Simulation summary

Compound	System	Functional	Remark	Highest zone-center phonon frequency [cm-1]
fluorite-type CuAl2	biaxially strained by +3% in the (001) plane, cell otherwise fixed	DFT-PBEsol	without LO-TO splitting	280